Calculated properties

Sc3Pt2Al in No. 12, substitutional Cd on the Al site (Cd_Al), substituted fraction x = 1/6 by PBEsol => D(E) averaged from about 0.4 eV below to about 0.4 eV above E_F 0.618 states/eV per atom
Fe5Al8 in No. 217, substitutional Ni on the Fe site (Ni_Fe) (12-fold site), substituted fraction x = 1/10 by MACE-MPA-0 (machine-learned potential) => energy of substitution -0.35 eV
Si2Sb2TeS5 in No. 1 by rev-vdW-DF2 => mean nearest-neighbour (NN) separation for sulfur 2.159 Å
TaMoS3Se in No. 164, neutral S-site vacancy (V_S) (site 1 of 3), pure-element reservoirs, 36-atom supercell by rev-vdW-DF2 (remark: doubtful: it includes the strain energy of another functional's geometry) => defect formation enthalpy ΔH_f 3.66 eV
NbNi2Al3(110) slab in No. 123, 8.1 Å thick film by r²SCAN+rVV10 (remark: doubtful: it includes the strain energy of another functional's geometry) => E_surf 2.14 J m-2
Sr2NbO4 in No. 139, substitutional In on the Nb site (In_Nb), substituted fraction x = 1/5 by PBEsol => energy of substitution 2.35 eV
NaBa3Ta2O9 in No. 164 by r2SCAN => D(E) averaged from about 0.4 eV below to about 0.4 eV above E_F 0.641 states/eV per atom
Cd2SeTe in Cm by HSE06 => theoretical largest energy gap near the Fermi level 1.138 eV, theoretical gap between the highest occupied and lowest unoccupied levels 1.138 eV